Compound  Space group  Method  Mixing energy relative to Ag2GeS2Te and Cu2GeS2Te in the Imm2 structure [meV/atom]
CuAgGeS2Te  P1  SG4  -1.931